BaNi4Sb12 (space group Im-3) was studied in r²SCAN, where its heat of formation equals -0.25 eV per atom.
Sr2NiGe3 (space group Pmm2, no. 25) was studied in r²SCAN, where its Sr 4d contribution to N(E_F) in states per eV per Sr atom equals 0.31, its Ni 3d contribution to N(E_F) in states per eV per Ni atom equals 0.64, its Ge 4s contribution to N(E_F) in states per eV per Ge atom equals 0.019 and its Ge 4p contribution to N(E_F) in states per eV per Ge atom equals 0.31.
Within r²SCAN+rVV10, C10H15NO2S (space group P21, no. 4) is found to have an elastic tensor component C46 of 0.1 GPa.
Ti2Ir3Zn2 (space group C2/m) was studied in r²SCAN, where its B_0 equals 162 GPa.
Within r²SCAN+rVV10, CrNb2Te2Se4 (space group P1) is found to have a Cr-projected spin moment magnitude from a calculation with spin-orbit coupling of 2.83 Bohr magnetons.
Mg7PtGe2 (space group P3m1, no. 156) was studied in r²SCAN, where its B_0 equals 61 GPa.
Within r²SCAN, V3Mn2Ga2 (space group R-3m, no. 166) is found to have a heat of formation of -0.27 eV per atom.
KAgMnBr5 (space group C2/c, no. 15) was studied in r²SCAN+U+rVV10, where its mean Bader atomic volume of potassium equals 22.3 Å³, its mean Bader atomic volume of silver equals 18.2 Å³, its mean Bader atomic volume of manganese equals 15.0 Å³ and its mean Bader atomic volume of bromine equals 38.4 Å³.